* KNaPb₂Br₆ [R3]: r²SCAN+rVV10 distance to the next valence band 0.83 eV
* LiCdPaS₄ [Imma]: r²SCAN distance to the next valence band 0.16 eV
* Tl2CaP4O12 [I-4]: r²SCAN distance to the next valence band 0.65 eV
* TlInMo2O8 [Pnma]: r²SCAN distance to the next valence band 0.04 eV
* K₃LiMg₂Cl₈ [P3̄m1]: r²SCAN+rVV10 distance to the next valence band 0.05 eV
* wolframite-type InVO4 [P2/c]: r²SCAN distance to the next valence band 0.29 eV
* CaGa₂Te₄ [I4̄]: r²SCAN+rVV10 distance to the next valence band 0.12 eV
* SrZnBiH [P3m1]: r²SCAN distance to the next valence band 0.00 eV
* Cs₂CaCd₂Se₄ [C2/m]: r²SCAN+rVV10 distance to the next valence band 0.03 eV
* N₂SeS₂O₂ [C2/c]: r²SCAN+rVV10 distance to the next valence band 0.92 eV
* Ba3Bi2F12 [P1]: r²SCAN distance to the next valence band 0.08 eV
* Rb₂Tc₃Se₆ [C2/c]: r²SCAN+rVV10 distance to the next valence band 0.00 eV
* Sr₂Zn(BO₃)₂ [C2/m]: r²SCAN distance to the next valence band 0.09 eV
* Ba₆Sc₂Ti₄O₁₇ [P6₃/mmc]: r²SCAN distance to the next valence band 0.00 eV
* C₂H₄N₈O₆ [P1̄]: r²SCAN+rVV10 distance to the next valence band 0.03 eV
* Ag₃SbI₂F₆ [C2/m]: r²SCAN distance to the next valence band 0.32 eV